[PET-OMAD-S (machine-learned potential)] KRbFBr (space group Pmmm), under 3 GPa pressure: volume per atom = 23.7 A^3/atom
[PBE] In2GaAl3N6 (space group Cm) (remark: doubtful: it includes the strain energy of another functional's geometry): formation energy from the elements = -0.64 eV atom⁻¹
[LDA] B2 CuZr, -1.5% (111) biaxial strain (remark: without LO-TO splitting): highest phonon wavenumber at q = 0 (without LO–TO splitting) = 176 1/cm
[PBEsol] MgSc2GeO6 (space group P2_1/c): volume per atom = 10.0 A^3/atom